crystal; system; functional; remark; result
interstitial oxygen close to the interface of a HfO2/SiO2 bilayer on (001)-oriented Si0.75Ge0.25 biaxially strained to the Si lattice constant; 0.0 Å into the Si0.75Ge0.25 from interface 1, the upper (001) face of Si0.75Ge0.25 against SiO2, bonded to 2 Si at charge 0, bonded to 2 Si at charge -2; HSE06; "one site in one model; one charge is only metastable; its rebonding leaves an atom further out short of a bond; not converged with the cell's size; this method missed its lab check"; "ε(-1/-2) − E_VBM, Si0.75Ge0.25 1.01 eV; CTL (-1/-2) depth below the Si0.75Ge0.25 CBM -0.10 eV; -1/-2 trap level above the valence band edge of amorphous SiO2 5.23 eV; thermodynamic transition level (-1/-2), energy below the conduction band minimum of amorphous SiO2 2.24 eV; -1/-2 trap level above the valence band edge of amorphous HfO2 4.47 eV; thermodynamic transition level (-1/-2), energy below the conduction band minimum of amorphous HfO2 1.09 eV"
clean zincblende ZnS(110); etch step CH3F(g) → CH3 (on 1 S) + F (on 1 Zn) (CH3F breaking its C-F bond), 1.22 nm² surface cell; HSE06-D3(BJ)//r2SCAN+rVV10; not checked against measurements; "intrinsic barrier from the adsorbed state 1.29 eV; transition-state energy vs. reactants at infinite separation 0.88 eV; E_b,rev 1.21 eV; maximum energy climb along the reaction path, from any state to a later one 1.29 eV"
amorphous Ga-Zn-O with Ga:Zn = 1:5; Zn atom (bonded to 4 O at 1.93 to 2.10 Å), melt-quench model no. 4, without defects; r2SCAN with semicore states; "such values missed their lab check; a learned potential made the glass"; electric quadrupole interaction constant C_Q(⁶⁷Zn) 12.4 MHz
Si(100)-(2×1) passivated with one Br per dimer atom (two per dimer); etch step (*Si)2(*SiBr)SiBr + Br2(g) → (*Si)2SiBr2 + *SiBr2 (Br2 breaking the Si-Si dimer bond), 1.18 nm² surface cell; RPBE//r2SCAN+rVV10; "r2SCAN+rVV10 missed its lab check on barriers; a lower path may exist"; "intrinsic barrier from the adsorbed state 2.04 eV; transition-state energy vs. reactants at infinite separation 2.15 eV"
amorphous In-Ga-Zn oxide (In:Ga:Zn = 1:3:2); "Zn atom (bonded to 4 O and 1 H; to 5 O without the defect; 2.11 Å from the defect) at an O vacancy with one H 2.5 Å away (charge -1; as H on metal; the missing O was bonded to 2 In, 1 Ga and 1 Zn; the metals nearest to the vacant site are In at 1.8 Å, In at 1.9 Å, Ga at 2.3 Å, Zn at 2.5 Å and Zn at 3.7 Å)"; r2SCAN; "not checked against measurements; a learned potential made the glass; metals trap two of the electrons, and in HSE06 such forms are almost never as stable as charge +1; without the cell's charged background, about 0.2 eV higher per unit of positive charge; with the core hole its sign may differ"; "Zn 1s binding energy shift without final-state effects, relative to the Zn average in the defect-free film 0.14 eV; Zn 1s binding energy shift in the initial-state approximation, relative to the same atom without the defect 0.20 eV"
HfO2:Pr (Pca2₁, 18.8% cation-site substitution, 4.69% of O sites vacant for charge balance); 0 GPa, Hf26Pr6O61 quasirandom supercell, single configuration; HSE06; "not checked against measurements; the polar phase is strongly distorted"; tr(ε_∞)/3 4.30
YF3(010) + 1 YF3 unit; reaction Y* + 3 F* + 3 HCl(g) → YCl3(g) + 3 HF(g) at the added Y atom (originally bonded to 6 F), 1.66 nm² surface cell; rev-vdW-DF2//r2SCAN+rVV10; r2SCAN+rVV10 missed its lab check on which materials etch; overall reaction energy per atom removed 3.30 eV
metathesis reaction B(CH2CH3)2(CH3) + Zn(C2H5)2 → B(CH2CH3)3 + Zn(C2H5)(CH3) in the gas phase; -; PBE0-D3(BJ)//ωB97X-D3(BJ); not checked against measurements; TS enthalpy at 298 K relative to separated reactants (singlet pathway, step 1 of 2) 10.4 kJ/mol